Simulation summary

melt-quenched amorphous In0.53Sn0.47O1.73 by r²SCAN (remark: a learned potential made the glass) → static relative permittivity 15.9
melt-quenched amorphous In0.55Zn0.28W0.1Ga0.07O1.51 by r²SCAN (remark: a learned potential made the glass) → static relative permittivity 15.8